First-principles data

compound	symmetry	system	theory	result
monoclinic HfO2	P21/c	Si on Hf's site next to W on Hf's site, charge +1, spin 1/2, about C1 symmetry	r2SCAN on HSE06 geometries	net spin on all the Hf atoms 0.05 electrons; net spin on all the O atoms 0.22 electrons; net spin on all the Si atoms 0.00 electrons; net spin on all the W atoms 0.73 electrons
HfZrO4	Pc	La on Zr's site next to a vacancy of O, polar orthorhombic phase, Hf and Zr in alternate (001) planes, charge 0, spin 1/2, on the O site with 1 Hf and 2 Zr at a mean 2.11 Å, about C1 symmetry	DD-PBE0 on HSE06 geometries	net spin on all the Hf atoms 0.27 electrons; net spin on all the La atoms 0.20 electrons; net spin on all the O atoms 0.32 electrons; net spin on all the Zr atoms 0.20 electrons